Simulation summary

intermetallic CaMgIn (P4/nmm, No. 129), (100) surface, 17.8 Å slab by HISS → workfunction 3.26 eV